hydroxylated α-cristobalite SiO2(101) (single silanols, 4.9 OH/nm²), loss peak (mostly the O-H stretch of weakly hydrogen-bonded OH bonded to Si; the higher in wavenumber of 2 such) in the infrared difference spectrum (after less before, reacting groups only, field normal to the surface, 20 cm-1 line width) of the step O-HfI3* + H → O-HfI2* + HI (earlier: HfI4 binds at O-H and loses I as HI), computational cell 1.6 nm² in area
functional: r2SCAN+rVV10
remark: not checked against measurements; the product may have lower forms
infrared intensity lost (per cell, as that of one line of the same height): 130 km/mol